[DFT (r2SCAN)] Zr4Sb2AsP (P-3m1): a-axis resistivity at room temperature = 32 uOhm cm, resistivity ρc at room temperature = 48 uOhm cm
[DFT (r2SCAN)] BaCuIn2Sn (I4mm): a-axis resistivity at room temperature = 18 uOhm cm, resistivity ρc at room temperature = 44 uOhm cm
[DFT (r2SCAN)] CaCd2 (P63/mmc): a-axis resistivity at room temperature = 18 uOhm cm, resistivity ρc at room temperature = 20 uOhm cm